First-principles data

optPBE-vdW gives NiCrBaAs₂ (space group I-4m2) (at 8 GPa) a magnetization M of 0.39 Bohr magnetons per atom.
r²SCAN gives HgMn₃Te₄ (space group P1) a magnetization M of 0.00 Bohr magnetons per atom.
r²SCAN gives GdScO₃ (gadolinium scandate) (space group Pnma) a magnetization M of 1.40 Bohr magnetons per atom.
HSE06 gives AuMoFr₂I₆ (space group Fm-3m) a magnetization M of 0.30 Bohr magnetons per atom.